Calculated properties

gaseous Ba(allyl)2 / PBE0-D3(BJ) / d$_{min}$(Ba-C), central atom to ligand 2.850 Å / upper end of the range of central Ba to ligand C distances 2.898 Å / IAO atomic charge at the Ba centre 1.92 e / q(Ba) of the central atom from Bader analysis 1.47 e